When the gas-phase DEA reaction CoClBr + e⁻ → CoBr⁻ + Cl is calculated with CCSD(T)//ωB97X-D3(BJ) (remark: not checked against measurements; a ground state's spin is unsure), the reaction threshold energy from thermochemistry at 0 K is 2.77 eV.

When the gas-phase dissociative electron attachment e⁻ + SnCl2(OtBu) → SnCl2 + OtBu⁻ is calculated with ωB97M-V//ωB97X-D3(BJ) (remark: not checked against measurements), the reaction threshold energy from thermochemistry at 0 K is -0.36 eV.

We ran B2GP-PLYP-D3(BJ)//ωB97X-D3(BJ) on the gas-phase DEA reaction SnH₃Cl + e⁻ → SnH₂Cl⁻ + H (remark: not checked against measurements) and found that its reaction threshold energy from thermochemistry at 0 K is 0.54 eV.

We ran CCSD(T)//ωB97X-D3(BJ) on the gas-phase ion-pair formation e⁻ + GeHFCl → GeHCl⁺ + F⁻ + e⁻ (remark: not checked against measurements) and found that its reaction threshold energy from thermochemistry at 0 K is 9.89 eV.

We ran ωB97M-V//ωB97X-D3(BJ) on the gas-phase dissociative ionization e⁻ + MoCp(NH2) → Mo(NH2)⁺ + Cp + 2 e⁻ (remark: not checked against measurements) and found that its reaction threshold energy from thermochemistry at 0 K is 10.61 eV.

When the gas-phase ion-pair formation e⁻ + V(NEtMe)2 → V(NEtMe)⁻ + NEtMe⁺ (rearranged) + e⁻ is calculated with ωB97M-V//ωB97X-D3(BJ) (remark: not checked against measurements), the reaction threshold energy from thermochemistry at 0 K is 7.82 eV.

We ran B2GP-PLYP-D3(BJ)//ωB97X-D3(BJ) on the gas-phase dissociative ionization e⁻ + Rh(acac)(C2H4) → Rh(C2H4)⁺ + acac + 2 e⁻ (acac: acetylacetonato) (remark: not checked against measurements) and found that its reaction threshold energy from thermochemistry at 0 K is 10.74 eV.

We ran B2GP-PLYP-D3(BJ)//ωB97X-D3(BJ) on the gas-phase dissociative ionization e⁻ + YCl3(NH3) → YCl2(NH3)⁺ + Cl + 2 e⁻ (remark: not checked against measurements) and found that its reaction threshold energy from thermochemistry at 0 K is 11.29 eV.

We ran PBE0-D3(BJ)//ωB97X-D3(BJ) on the electron-impact fragmentation of AlH₂(NH₃) gas into the anion AlH₂⁻ and the cation NH₃⁺ (remark: not checked against measurements) and found that its reaction threshold energy from thermochemistry at 0 K is 10.03 eV.

When the gas-phase dissociative electron attachment e⁻ + GeF4(PH3) → GeF3(PH3)⁻ (as loosely held pieces) + F is calculated with B2GP-PLYP-D3(BJ)//ωB97X-D3(BJ) (remark: not checked against measurements), the reaction threshold energy from thermochemistry at 0 K is 1.44 eV.

We ran ωB97M-V//ωB97X-D3(BJ) on the gas-phase dissociative ionization e⁻ + CoF4 → CoF3⁺ + F + 2 e⁻ (remark: not checked against measurements; a ground state's spin is unsure) and found that its reaction threshold energy from thermochemistry at 0 K is 14.84 eV.

When the gas-phase ion-pair formation e⁻ + AlH(AsH3) → AlH⁻ + AsH3⁺ + e⁻ is calculated with ωB97M-V//ωB97X-D3(BJ) (remark: not checked against measurements; the neutral has a lower form), the reaction threshold energy from thermochemistry at 0 K is 9.80 eV.

We ran PBE0-D3(BJ)//ωB97X-D3(BJ) on the gas-phase dissociative electron attachment e⁻ + AlMe2Br → AlMeBr⁻ + CH3 (remark: not checked against measurements) and found that its reaction threshold energy from thermochemistry at 0 K is 1.84 eV.

We ran r2SCAN-D4//ωB97X-D3(BJ) on the gas-phase ion-pair formation e⁻ + AlBrI2 → AlI2⁺ + Br⁻ + e⁻ (remark: not checked against measurements) and found that its reaction threshold energy from thermochemistry at 0 K is 8.03 eV.

When the gas-phase dissociative electron attachment e⁻ + Rh(dmae)2 → Rh(dmae) + dmae⁻ (dmae: 2-dimethylaminoethoxo) is calculated with B2GP-PLYP-D3(BJ)//ωB97X-D3(BJ) (remark: not checked against measurements; a ground state's spin is unsure), the reaction threshold energy from thermochemistry at 0 K is 3.30 eV.

When the gas-phase dissociative ionization e⁻ + ZnH(OtBu) → ZnH + OtBu⁺ (rearranged) + 2 e⁻ is calculated with ωB97M-V//ωB97X-D3(BJ) (remark: not checked against measurements; unsure, as CCSD(T) disagrees), the reaction threshold energy from thermochemistry at 0 K is 9.63 eV.

We ran B2GP-PLYP-D3(BJ)//ωB97X-D3(BJ) on the gas-phase dissociative ionization e⁻ + MnI(CO)2 → Mn(CO)2⁺ + I + 2 e⁻ (remark: not checked against measurements; spin-contaminated) and found that its reaction threshold energy from thermochemistry at 0 K is 9.22 eV.

We ran CCSD(T)//ωB97X-D3(BJ) on the gas-phase dissociative electron attachment e⁻ + SnF3I → SnF2I + F⁻ (remark: not checked against measurements) and found that its reaction threshold energy from thermochemistry at 0 K is 1.30 eV.

We ran B2GP-PLYP-D3(BJ)//ωB97X-D3(BJ) on the gas-phase dissociative ionization e⁻ + CuCl(PH3) → CuCl⁺ + PH3 + 2 e⁻ (remark: not checked against measurements) and found that its reaction threshold energy from thermochemistry at 0 K is 12.00 eV.

When the gas-phase ion-pair formation e⁻ + BMe2(OSiMe3) → BMe(OSiMe3)⁺ + CH3⁻ + e⁻ is calculated with B2GP-PLYP-D3(BJ)//ωB97X-D3(BJ) (remark: not checked against measurements), the reaction threshold energy from thermochemistry at 0 K is 9.28 eV.

We ran ωB97M-V//ωB97X-D3(BJ) on the electron-impact fragmentation of AlH₃(OH₂) gas into the anion AlH₃⁻ and the cation H₂O⁺ (remark: not checked against measurements) and found that its reaction threshold energy from thermochemistry at 0 K is 12.97 eV.

We ran PBE0-D3(BJ)//ωB97X-D3(BJ) on the gas-phase dissociative ionization e⁻ + SiHMe(OEt)2 → SiHMe(OEt)⁺ + OEt + 2 e⁻ (remark: not checked against measurements; a structure keeps a stray imaginary mode) and found that its reaction threshold energy from thermochemistry at 0 K is 11.19 eV.

We ran r2SCAN-D4//ωB97X-D3(BJ) on the gas-phase electron-impact dissociative ionization SbBr₃ + e⁻ → Br⁺ + SbBr₂ + 2e⁻ (remark: not checked against measurements) and found that its reaction threshold energy from thermochemistry at 0 K is 14.61 eV.

When the gas-phase dissociative electron attachment e⁻ + MoO2Cl2(NHMe2) → MoOCl2(NHMe2)⁻ + O is calculated with B2GP-PLYP-D3(BJ)//ωB97X-D3(BJ) (remark: not checked against measurements), the reaction threshold energy from thermochemistry at 0 K is 5.03 eV.